DFT results

When Sb adatom on a free-standing 1T-HfS2 monolayer containing a single top-layer S vacancy is calculated with rev-vdW-DF2 on r2SCAN+rVV10 geometries (remark: the same calculation in r2SCAN+rVV10 missed its lab check; may not be converged), the depth of the deepest binding site below the free-atom energy (positive if bound) is 3.11 eV, the transition-state energy for penetration relative to the free atom is 0.98 eV, the lowest-energy-site energy with respect to an adatom on the pristine monolayer is -2.31 eV and the energy of the penetration transition state referenced to the adatom on the pristine sheet is 1.78 eV.